{"compound": "BaF6Zr", "space_group": "Cmme, #67", "system": "(001) in-plane biaxial strain of +3%, no out-of-plane cell relaxation", "method": "DD-r2SCANH", "calculated band gap [eV]": 11.75}
{"compound": "KMg4P3", "space_group": "R-3m", "method": "r2SCAN+D3(BJ)", "average volume per atom [Å³ per atom]": 22.7}
{"compound": "WMo2Pt", "space_group": "P42/mmc", "method": "DFT (LDA)", "DOS near EF (about ±0.2 eV) [states/eV per atom]": 0.932}
{"compound": "AlBiGa4P2Sb2", "space_group": "Cm, #8", "method": "TPSS", "remark": "doubtful: it includes the strain energy of another functional's geometry", "ΔE_mix vs. Cm Ga4AlP2Sb3 and Cm Ga4AlP2Bi3 [meV per atom]": 4.104}
{"compound": "AuCuRb2Se2", "space_group": "C2/m, #12", "system": "uniaxially strained by +2% along [001], zero transverse strain", "method": "r2SCAN+D3(BJ)-ATM+SOC", "strain energy Es [meV per atom]": 1.958, "stress along the uniaxial loading direction (positive for tension) [GPa]": 0.903}
{"compound": "TiW3", "space_group": "Pmm2, #25", "method": "DFT (LDA)", "remark": "doubtful: it includes the strain energy of another functional's geometry", "ΔEf [eV per atom]": 0.07}
{"compound": "L12 Pd3V", "system": "under biaxial strain of +1.6% in the (111) plane", "method": "MEAM (force field)", "remark": "not the ground state", "strain energy Es [meV per atom]": 7.448, "mean in-plane stress σ∥ (positive = tensile) [GPa]": 4.892}
{"compound": "TaW3", "space_group": "Immm, #71", "system": "under biaxial strain of -1% in the (001) plane", "method": "DFT (r2SCAN)", "average volume per atom [Å³ per atom]": 16.1}
{"compound": "AlLuO7Si2", "space_group": "C2, #5", "method": "r2SCAN+D3(BJ)-ATM", "highest Γ-point phonon frequency of the simulation cell [cm-1]": 1026, "ΔE_mix vs. C2/m Lu2Si2O7 and C2/m Al2Si2O7 [meV per atom]": -4.589}
{"compound": "Al4CuIr2Pt", "space_group": "P4mm, #99", "method": "DFT-PBEsol", "elastic modulus C33 [GPa]": 246.3, "elastic modulus C44 [GPa]": 114.7, "Voigt-Reuss-Hill Poisson ratio ν_VRH": 0.352}
{"compound": "Co2Fe3", "space_group": "C2/m", "method": "hybrid DFT (HSE06)", "average volume per atom [Å³ per atom]": 11.9}
{"compound": "AuCa2N", "space_group": "R3m, #160", "method": "r2SCAN+rVV10", "conduction-band effective mass [m_e]": 0.18}